First-principles data

BaAl2O4 (barium aluminate) in P6322, no. 182 by a calculation of Eu²⁺'s light (r2SCAN+U ΔSCF and a learned potential's force constants) -> width of Eu²⁺'s emission band at 300 K 351 meV
Rb2NaAlBr6 in Fm-3m, no. 225 by hybrid DFT (HSE06) -> calculated least direct gap 3.84 eV, density 3.63 g/cm³, energy above competing phases 62 meV/atom
HeSiO2 in Ima2 by PBE0 -> volume 13 Å³/atom
KNbSe2 in P63/mmc, no. 194 by DD-r2SCANH with spin-orbit coupling -> excess of the least direct gap over the band gap by DD-r2SCANH 0.27 eV
pyrite-type rhodium dioxide by DFT (r2SCAN) -> volume 9 Å³/atom
Cr4O5(OH)3 in Cm, no. 8 by r2SCAN+U -> formation energy -1.9 eV/atom
TlSmS2 in R-3m, no. 166 by DFT-PBE -> formation energy -1.5 eV/atom
LaOs2B2 in I4/mmm, no. 139 by DFT (r2SCAN) -> density 10.93 g/cm³, cohesive energy 6.94 eV/atom, states at Fermi level 0.48 per eV per atom
clinopyroxene CaMnSi2O6 by r2SCAN+U+rVV10 -> formation energy -3.0 eV/atom; vs lab value: formation enthalpy = -2947.2 kJ/mol (clinopyroxene, 298 K)
K4CuAs2 in R-3m, no. 166 by DFT-PBE -> formation energy -0.3 eV/atom
rutile nickel fluoride in P42/mnm, no. 136 by DFT-PBE -> density 4.66 g/cm³, energy above competing phases -298 meV/atom, cohesive energy 4.07 eV/atom; vs lab value: density = 4.7 g/cm³ (tetragonal), cohesive energy = 4.26 eV per atom (heats of formation)
CoUO3 in Pnma by r2SCAN+U -> net magnetic moment 0.0 μB/atom
KSi (potassium silicide) in P-43n, no. 218 by DD-r2SCANH -> excess of the least direct gap over the band gap by DD-r2SCANH 0.00 eV
(H2O2)(Cl2)2 in P21/c by r2SCAN+D3 -> formation energy -0.3 eV/atom
Ta4W3C4 in I4/mmm by DFT-PBE -> formation energy -0.4 eV/atom
KY5Ag4O10 in P63/mmc, no. 194 by DFT (r2SCAN) -> net magnetic moment 0.0 μB/atom
Ca4MnO5 in I4/m, no. 87 by r2SCAN+U -> formation energy -3.0 eV/atom
KVMoO6 in Pnma by evGW0 from r2SCAN -> least direct gap by evGW0 5.62 eV
Sr2Ta2O7 (strontium pyrotantalate) in Cmc21, no. 36 by DFT (r2SCAN) -> energy given off on taking up solid Si 0.78 eV per Si atom, mass that the first step takes up as Si 10.7 %
BaCuBi in P63/mmc, compare: mixture by PBEsol against the same mixture -> energy in PBEsol above the mixture of its competing phases 61 meV per atom
CdInGaTe4 in I-4, no. 82 by hybrid DFT (HSE06) -> calculated least direct gap 1.86 eV
HBO2 (metaboric acid) in Cc, no. 9 by DFT (r2SCAN) -> formation energy -1.9 eV/atom; vs lab value: HBO2 (phase not stated): formation enthalpy = -794.25 kJ/mol (298.15 K)
Li7Co2F11 in P-1 by r2SCAN+rVV10 -> formation energy -2.9 eV/atom
NaPbLaO4 in Pmc21, no. 26 by DFT (r2SCAN) -> volume 15 Å³/atom